- gaseous CuO: PBE0-D3(BJ) Cu-O bond length (central atom to ligand) 1.724 angstrom, IAO atomic charge at the Cu center 0.66 e, Q_Bader(Cu), central atom 0.60 e
- gaseous Cu(hfac)2, hfac: hexafluoroacetylacetonato: PBE0-D3(BJ) Cu-O bond length (central atom to ligand) 1.911 angstrom, IAO atomic charge at the Cu center 1.30 e, net atomic charge of the central copper atom by Bader partitioning 1.28 e
- product complex of the gas-phase silylation Cu(hfac)(vtms) + SiH4 → Cu(SiH3)(vtms) + Hhfac, singlet; Hhfac: hexafluoroacetylacetone (enol), hfac: hexafluoroacetylacetonate, vtms: vinyltrimethylsilane, SiC5H12: ωB97X-D3(BJ) r(Cu–O) of the scissile bond 3.08 angstrom, Mayer bond order of the Cu–O bond broken in the reaction 0.00, r(H–Si) of the scissile bond 4.08 angstrom, Mayer bond order of the H–Si bond broken in the reaction 0.00, Cu-Si internuclear distance for the bond formed in going from reactants to products 2.29 angstrom, Mayer bond order (MBO) of the Cu–Si bond created during the reaction 0.97
- gaseous CuO2⁻, triplet, anion of: copper dioxide: ωB97X-D3(BJ) Cu–O interatomic distance (central atom to ligand) 1.740 angstrom, O–Cu–O valence angle 180 °
- gaseous Cu(OEt)⁺, doublet, cation of: ethoxocopper: ωB97X-D3(BJ) R_Cu–O 1.884 angstrom
- gaseous Cu(O2CH), name: (formato)copper: ωB97X-D3(BJ) Cu–O interatomic distance (central atom to ligand) 2.084 angstrom, O–Cu–O valence angle 64 °
- gaseous Cu(hfac)(PMe3), hfac: hexafluoroacetylacetonato: PBE0-D3(BJ) Cu-O bond length (central atom to ligand) 1.982 angstrom, Cu-P bond length (central atom to ligand) 2.133 angstrom, IAO atomic charge at the Cu center 0.61 e, net atomic charge of the central copper atom by Bader partitioning 0.54 e
- the reactant complex of the gas-phase ligand exchange Cu(acac)2 + AlCl3 → Cu(acac)Cl + Al(acac)Cl2, doublet; acac: acetylacetonate: ωB97X-D3(BJ) r(Cu–O) of the scissile bond 1.97 angstrom, Mayer bond order of the Cu–O bond broken in the reaction 0.85, r(Al–Cl) of the scissile bond 2.14 angstrom, Mayer bond order of the Al–Cl bond broken in the reaction 1.02, Cu-Cl internuclear distance for the bond formed in going from reactants to products 2.76 angstrom, Mayer bond order (MBO) of the Cu–Cl bond created during the reaction 0.17
- gaseous Cu(acac), name: (acetylacetonato)copper: ωB97X-D3(BJ) Cu–O interatomic distance (central atom to ligand) 1.914 angstrom, O–Cu–O valence angle 112 °
- gaseous Cu(acac)(CO), name: (acetylacetonato)(carbonyl)copper: ωB97X-D3(BJ) Cu–O interatomic distance (central atom to ligand) 1.947 angstrom, Cu–C interatomic distance (central atom to ligand) 1.818 angstrom, smallest ∠(C–Cu–O) 131 °, largest carbon–copper–oxygen bond angle 132 °, O–Cu–O valence angle 97 °
- gas-phase protolysis Cu(Me-amd) + HCOOH → Cu(HCOO) + HMe-amd, HMe-amd: N,N'-dimethylacetamidine, Me-amd: N,N'-dimethylacetamidinate: ωB97X-D3(BJ) length of the new copper–oxygen bond in the first reaction product 2.08 angstrom, Cu-O Mayer BO (bond formed, product 1) 0.78, Hirshfeld atomic charge of copper in product 1 0.48 e, distance between the newly bonded H and N atoms in the second product 1.00 angstrom, Mayer bond order between the newly bonded H and N atoms in the second product 0.97
- gaseous Cu(dmamp), dmamp: 1-dimethylamino-2-methyl-2-propoxo: PBE0-D3(BJ) Cu-O bond length (central atom to ligand) 1.862 angstrom, Cu-N bond length (central atom to ligand) 2.050 angstrom, IAO atomic charge at the Cu center 0.63 e, net atomic charge of the central copper atom by Bader partitioning 0.57 e